First-principles data

1. the aqueous cleavage of the Ge-Ge bond of Ge(GeH3)(SiH3)(OH)-GeH3 (a cluster model of SiGe) by F⁻, 3 further explicit waters, etchant at 1 mol/L, direct path with no adduct: ωB97M-V/C-PCM//B3LYP-D4 (remark: this method missed its lab check; the vibrations don't confirm a saddle) free energy ΔG at 25 °C of the first activated complex, in which Ge-F forms as Ge-Ge breaks, taking the separated reactants as zero 111.7 kJ/mol
2. aqueous oxidation of the Si-Si bond of Si(OH)-Si across the dimer of a nine-atom cage cut from Si(100) and capped with H (a cluster model of silicon) by H2O2, 3 further explicit waters, etchant at 1 mol/L, multistep oxidation: ωB97M-V/C-PCM//B3LYP-D4 (remark: this method missed its lab check; in ωB97M-V/SMD it lies below a neighboring minimum, so is no barrier from that side) Gibbs free energy of the first transition state (Si-O bond formation and H transfer) relative to the separated reactants at 25 °C 75.4 kJ/mol
3. Ge-Ge scission by NH2O⁻(aq) (Ge model cluster: GeH2(GeH3)-GeH3), 3 further explicit waters, etchant at 1 mol/L, direct path with no adduct: ωB97M-V/C-PCM//B3LYP-D4 (remark: this method missed its lab check; no saddle was found, so a constrained structure stands in for it) free energy ΔG at 25 °C of the first activated complex, in which Ge-O forms as Ge-Ge breaks, taking the separated reactants as zero 74.0 kJ/mol
4. the aqueous cleavage of the Si-Si bond of Si(OH)3-SiH3 (a cluster model of silicon) by water (helped by H3PO4), 3 further explicit waters, etchant at 1 mol/L, associative path: PBE0-D3(BJ)/SMD//B3LYP-D4 (remark: this method missed its lab check; in ωB97M-V/SMD it lies below a neighboring minimum, so is no barrier from that side) Gibbs energy of activation Δ‡G for TS1 measured from the isolated reactants (formation of the Si-O bond, 25 °C) 69.5 kJ/mol
5. aqueous oxidation of the Si-As bond of SiH2(OH)-AsH2 (a cluster model of arsenic-doped silicon) by H2O2, 3 further explicit waters, etchant at 1 mol/L, multistep oxidation: ωB97M-V/SMD//B3LYP-D4 (remark: this method missed its lab check; in ωB97M-V/SMD it lies below a neighboring minimum, so is no barrier from that side) Gibbs free energy of the first transition state (Si-O bond formation and H transfer) relative to the separated reactants at 25 °C 67.7 kJ/mol
6. Si–Br bond-breaking reaction in the aqueous acid hydrolysis of SiH3-Br by H3O⁺, 3 further explicit waters, etchant at 1 mol/L, associative path: PBE0-D3(BJ)/SMD//B3LYP-D4 (remark: this method missed its lab check; no saddle was found, so a constrained structure stands in for it; probably too high, as the hydronium must stay beside the bond) Gibbs energy of activation Δ‡G for TS1 measured from the isolated reactants (formation of the Si-O bond, 25 °C) 53.0 kJ/mol
7. oxidation of the In–As bond in the InAs cluster model InCl2(H2O)-AsH2 by H2O2 in aqueous solution, 3 further explicit waters, etchant at 1 mol/L, multistep oxidation: ωB97M-V/C-PCM//B3LYP-D4 (remark: this method missed its lab check; probably too high, as this functional overestimates saddles with a long O-O bond; includes the metal's uptake of water; the metal may hold too few waters) Gibbs energy of the first transition state relative to the separated reactants (As-O forms, O-O breaks and 3 H transfers, 25 °C) 114.6 kJ/mol
8. the aqueous cleavage of the Si-N bond of Si(NHSiH3)2(NH2)-NHSiH3 (a cluster model of silicon nitride) by acid hydrolysis with H3O⁺, 3 further explicit waters, etchant at 1 mol/L, associative path: LC-ωPBE-D3(BJ)/SMD//B3LYP-D4 (remark: this method missed its lab check; no saddle was found, so a constrained structure stands in for it) Gibbs energy of activation Δ‡G for TS1 measured from the isolated reactants (formation of the Si-O bond, 25 °C) 14.8 kJ/mol
9. H2O2-mediated oxidation of the silicon model compound Si(SiH3)(OH)2–H at the Si–H bond in aqueous solution, 3 further explicit waters, etchant at 1 mol/L, multistep oxidation: PBE0-D3(BJ)/SMD//B3LYP-D4 (remark: this method missed its lab check; in ωB97M-V/SMD it lies below a neighboring minimum, so is no barrier from that side) Gibbs free energy of the first transition state (Si-O bond formation and H transfer) relative to the separated reactants at 25 °C 60.9 kJ/mol
10. aqueous cleavage of the Si-O bond of Si(OH)3-OH by water (helped by H3PO4), 3 further explicit waters, etchant at 1 mol/L, associative path: ωB97M-V/SMD//B3LYP-D4 (remark: this method missed its lab check; in ωB97M-V/SMD it lies below a neighboring minimum, so is no barrier from that side) G_rel of the 1st TS (Si–O formation with 2-fold H transfer, 25 °C, separated reactants as reference) 77.7 kJ/mol, ΔG of TS2 vs. separated reactants (H transfer, 25 °C) 76.3 kJ/mol, free energy at 25 °C of the third activated complex (cleavage of the Si-O bond) with the separated reactants taken as zero 66.4 kJ/mol
11. HF attack on a SiH(GeH3)(SiH3)-GeH3 cluster representing SiGe with Si–Ge bond rupture in aqueous medium, 3 further explicit waters, etchant at 1 mol/L, associative path: LC-ωPBE-D3(BJ)/SMD//B3LYP-D4 (remark: this method missed its lab check; in ωB97M-V/SMD it lies below a neighboring minimum, so is no barrier from that side) G_rel of the 1st TS (Si–F formation with 2-fold H transfer, 25 °C, separated reactants as reference) 83.6 kJ/mol, ΔG‡ for H transfer via TS3 measured from the separated reactants at 25 °C 105.3 kJ/mol
12. Zn-O cleavage step in wet etching of In, Ga, Zn or Sn oxide (e.g. IGZO or ITO) with aqueous H3PO4 (cluster model Zn(OH)(H2O)2-OZn(OH)(H2O)2), 3 further explicit waters, etchant at 1 mol/L, a path on which the metal first binds the new group: LC-ωPBE-D3(BJ)/SMD//B3LYP-D4 (remark: this method missed its lab check; in ωB97M-V/SMD it lies below a neighboring minimum, so is no barrier from that side; includes the metal's uptake of water; the metal may hold too few waters; forms with a further bridge, which can be much lower, were left out) Gibbs energy of activation Δ‡G for TS1 measured from the isolated reactants (formation of the Zn-O bond, 25 °C) -60.7 kJ/mol
13. the aqueous cleavage of the Si-Ge bond of Si(GeH3)2(OH)-GeH3 (a cluster model of SiGe) by HF, 3 further explicit waters, etchant at 1 mol/L, associative path: PBE0-D3(BJ)/SMD//B3LYP-D4 (remark: this method missed its lab check; in ωB97M-V/SMD it lies below a neighboring minimum, so is no barrier from that side) G_rel of the 1st TS (Si–F formation with 2-fold H transfer, 25 °C, separated reactants as reference) 58.0 kJ/mol, relative free energy of TS3 (2 H transfers, 25 °C, isolated reactants = 0) 58.2 kJ/mol
14. aqueous oxidation of the Si-Si bond of Si(SiH3)(OH)2-SiH3 (a cluster model of silicon) by H2O2 with H3O⁺, 3 further explicit waters, etchant at 1 mol/L, its parts already together, multistep oxidation: ωB97M-V/SMD//B3LYP-D4 (remark: this method missed its lab check; in ωB97M-V/SMD it lies below a neighboring minimum, so is no barrier from that side) Gibbs free energy of the first transition state (Si-O bond formation and H transfer) relative to the separated reactants at 25 °C 42.9 kJ/mol
15. aqueous reaction Si(CH3)2(OH)-OSi(OH)3 + H2O (Si–O cleavage, low-k organosilicate cluster model), 3 further explicit waters, in pure water, associative path: ωB97M-V/C-PCM//B3LYP-D4 (remark: this method missed its lab check; in ωB97M-V/SMD it lies below a neighboring minimum, so is no barrier from that side) G_rel of the 1st TS (Si–O formation with 2-fold H transfer, 25 °C, separated reactants as reference) 120.9 kJ/mol, ΔG of TS2 vs. separated reactants (H transfer, 25 °C) 116.9 kJ/mol
16. aqueous oxidation of the Ge-Si bond of GeH-Si at a corner of a ten-atom cage cut from silicon and capped with H, as on a (111) face, with Si elsewhere (a cluster model of SiGe) by H2O2, 3 further explicit waters, etchant at 1 mol/L, multistep oxidation: PBE0-D3(BJ)/SMD//B3LYP-D4 (remark: this method missed its lab check; in ωB97M-V/SMD it lies below a neighboring minimum, so is no barrier from that side) G_rel of the 1st TS (Si–O formation with 2-fold H transfer, 25 °C, separated reactants as reference) 86.7 kJ/mol
17. the aqueous cleavage of the Si-O bond of SiF3-OSO2OH (a cluster model of SiO2 in sulfuric acid) by HF2⁻, 3 further explicit waters, etchant at 1 mol/L, associative path: ωB97M-V/SMD//B3LYP-D4 (remark: this method missed its lab check; no saddle was found, so a constrained structure stands in for it) Gibbs energy of activation Δ‡G for TS1 measured from the isolated reactants (formation of the Si-F bond, 25 °C) -57.6 kJ/mol
18. the aqueous oxidation of the Si-Si bond of Si(OH)3-SiH2OH (a cluster model of silicon) by HO2⁻, 3 further explicit waters, etchant at 1 mol/L, multistep oxidation: ωB97M-V/C-PCM//B3LYP-D4 (remark: this method missed its lab check; no saddle was found, so a constrained structure stands in for it) Gibbs energy of activation Δ‡G for TS1 measured from the isolated reactants (formation of the Si-O bond, 25 °C) 7.2 kJ/mol
19. Ge–H oxidation reaction of GeF3-H with the HO2⁻ ion in aqueous solution, 3 further explicit waters, etchant at 1 mol/L, multistep oxidation: ωB97M-V/SMD//B3LYP-D4 (remark: this method missed its lab check; no saddle was found, so a constrained structure stands in for it; in ωB97M-V/SMD it lies below a neighboring minimum, so is no barrier from that side) Gibbs energy of activation Δ‡G for TS1 measured from the isolated reactants (formation of the Ge-O bond, 25 °C) 28.1 kJ/mol
20. the aqueous cleavage of the Ge-Ge bond of GeH2(GeH3)-GeH3 (a cluster model of germanium) by water, 3 further explicit waters, in pure water, direct path with no adduct: DLPNO-CCSD(T)/CBS//B3LYP-D4 plus ωB97M-V/SMD solvation (remark: this method missed its lab check; no saddle was found, so a constrained structure stands in for it) free energy ΔG at 25 °C of the first activated complex, in which Ge-O forms as Ge-Ge breaks, taking the separated reactants as zero 183.8 kJ/mol
21. H3PO4 attack on a GeF3-OGe(OH)3 cluster representing GeO2 with Ge–O bond rupture in aqueous medium, 3 further explicit waters, etchant at 1 mol/L, associative path: r²SCAN-D4/SMD//B3LYP-D4 (remark: this method missed its lab check; no saddle was found, so a constrained structure stands in for it; in ωB97M-V/SMD it lies below a neighboring minimum, so is no barrier from that side) Gibbs free energy of the first transition state (Ge-O bond formation and H transfer) relative to the separated reactants at 25 °C 7.3 kJ/mol
22. Si–Br bond-breaking reaction of SiH2(SiH3)–Br, a cluster model for Si following halogen-based etching, with HF2⁻(aq), 3 further explicit waters, etchant at 1 mol/L, associative path: ωB97M-V/SMD//B3LYP-D4 (remark: this method missed its lab check; no saddle was found, so a constrained structure stands in for it; in ωB97M-V/SMD it lies below a neighboring minimum, so is no barrier from that side) Gibbs energy of activation Δ‡G for TS1 measured from the isolated reactants (formation of the Si-F bond, 25 °C) 25.9 kJ/mol
23. the aqueous cleavage of the Ge-O bond of Ge(OH)F2-OGe(OH)3 (a cluster model of GeO2) by HF, 3 further explicit waters, etchant at 1 mol/L, associative path: PBE0-D3(BJ)/SMD//B3LYP-D4 (remark: this method missed its lab check; in ωB97M-V/SMD it lies below a neighboring minimum, so is no barrier from that side) Gibbs free energy of the first transition state (Ge-F bond formation and H transfer) relative to the separated reactants at 25 °C 17.3 kJ/mol, ΔG‡ for H transfer via TS3 measured from the separated reactants at 25 °C -5.5 kJ/mol, TS4 Gibbs energy ΔG referenced to the separate reactants at 25 °C (transfer of hydrogen) -1.3 kJ/mol
24. aqueous oxidation of the Si-Si bond of Si(OH)-Si across the dimer of a nine-atom cage cut from Si(100) and capped with H (a cluster model of silicon) by peracetic acid, 3 further explicit waters, etchant at 1 mol/L, multistep oxidation: r²SCAN-D4/SMD//B3LYP-D4 (remark: this method missed its lab check; in ωB97M-V/SMD it lies below a neighboring minimum, so is no barrier from that side) Gibbs free energy of the first transition state (Si-O bond formation and H transfer) relative to the separated reactants at 25 °C 62.1 kJ/mol
25. wet-etch reaction in which aqueous F⁻ breaks the Ge-H bond of a Ge(SiH3)F2-H cluster modeling SiGe, 3 further explicit waters, etchant at 1 mol/L, associative path: r²SCAN-D4/SMD//B3LYP-D4 (remark: this method missed its lab check; no saddle was found, so a constrained structure stands in for it; in ωB97M-V/SMD it lies below a neighboring minimum, so is no barrier from that side) Gibbs energy of activation Δ‡G for TS1 measured from the isolated reactants (formation of the Ge-F bond, 25 °C) 28.7 kJ/mol
26. the aqueous oxidation of the Ge-Si bond of GeH(GeH3)(SiH3)-SiH3 (a cluster model of SiGe) by H2O2, 3 further explicit waters, etchant at 1 mol/L, multistep oxidation: ωB97M-V/SMD//B3LYP-D4 (remark: this method missed its lab check; no saddle was found, so a constrained structure stands in for it) Gibbs energy of the first transition state relative to the separated reactants (Si-O forms, Ge-Si breaks and 2 H transfers, 25 °C) 112.5 kJ/mol
27. aqueous oxidation of the Si-Si bond of SiF-Si at a corner of a ten-atom cage cut from silicon and capped with H, as on a (111) face (a cluster model of silicon) by H2O2, 3 further explicit waters, etchant at 1 mol/L, multistep oxidation: r²SCAN-D4/SMD//B3LYP-D4 (remark: this method missed its lab check; in ωB97M-V/SMD it lies below a neighboring minimum, so is no barrier from that side) Gibbs free energy of the first transition state (Si-O bond formation and H transfer) relative to the separated reactants at 25 °C 52.4 kJ/mol
28. acid hydrolysis reaction of Si(OH)3-OAl(OH)2(H2O) with H3O⁺ (aqueous Si–O cleavage, Al silicate cluster model), 3 further explicit waters, etchant at 1 mol/L, associative path: ωB97M-V/C-PCM//B3LYP-D4 (remark: this method missed its lab check; in ωB97M-V/SMD it lies below a neighboring minimum, so is no barrier from that side; includes the metal's uptake of water; the metal may hold too few waters; forms with a further bridge, which can be much lower, were left out) G_rel of the 1st TS (Si–O formation with 2-fold H transfer, 25 °C, separated reactants as reference) 39.3 kJ/mol
29. hydrolysis of the Ge–H bond of Ge(OH)3-H in water, 3 further explicit waters, in pure water, associative path: ωB97M-V/C-PCM//B3LYP-D4 (remark: this method missed its lab check; in ωB97M-V/SMD it lies below a neighboring minimum, so is no barrier from that side) G_rel of the 1st TS (Ge–O formation with 2-fold H transfer, 25 °C, separated reactants as reference) 78.1 kJ/mol
30. oxidative attack of aqueous HO2⁻ on the Si–Ge bond of the SiF3–GeH3 cluster model of SiGe, 3 further explicit waters, etchant at 1 mol/L, multistep oxidation: LC-ωPBE-D3(BJ)/SMD//B3LYP-D4 (remark: this method missed its lab check; no saddle was found, so a constrained structure stands in for it) Gibbs energy of activation Δ‡G for TS1 measured from the isolated reactants (formation of the Si-O bond, 25 °C) 20.8 kJ/mol
31. the aqueous cleavage of the Si-H bond of Si(OSiH3)(SiH3)2-H (a cluster model of silicon's native oxide) by OH⁻, 3 further explicit waters, etchant at 1 mol/L, associative path: LC-ωPBE-D3(BJ)/SMD//B3LYP-D4 (remark: this method missed its lab check; in ωB97M-V/SMD it lies below a neighboring minimum, so is no barrier from that side) Gibbs free energy of the first transition state (Si-O bond formation and H transfer) relative to the separated reactants at 25 °C 38.0 kJ/mol
32. the aqueous cleavage of the As-O bond of As(OH)2-OAs(OH)2 (a cluster model of the native oxide of a III-V compound of As) by water, 3 further explicit waters, in pure water, associative path: r²SCAN-D4/SMD//B3LYP-D4 (remark: this method missed its lab check; in ωB97M-V/SMD it lies below a neighboring minimum, so is no barrier from that side) Gibbs energy of activation Δ‡G for TS1 measured from the isolated reactants (formation of the As-O bond, 25 °C) 70.7 kJ/mol